According to PBEsol, ordered Zr0.2Ti0.8N (I4/m, tetragonal) has a magnetic moment of 0.00 μB per atom.
At the r²SCAN level, Zr16Y5N24 (P-3m1, trigonal) shows a magnetic moment of 0.00 μB per atom.
According to r²SCAN, Mo15HoC8 (P1, triclinic) (remark: 4f moments left out) has a magnetic moment of 0.00 μB per atom.
At the r2SCANh level, PbGe7Si8S32 (P-4, tetragonal) shows a magnetic moment of 0.00 μB per atom.
According to r2SCAN+rVV10, Zr4CsN5 (P6_3/mmc, hexagonal) has a magnetic moment of 0.00 μB per atom.
According to r²SCAN, Bi7AsO12 (Pm, monoclinic) has a magnetic moment of 0.00 μB per atom.
According to r²SCAN, KRbSi4O9 (P-1, triclinic) has a magnetic moment of 0.00 μB per atom.
At the r²SCAN level, GaSnO2 (R-3m) shows a magnetic moment of 0.00 μB per atom.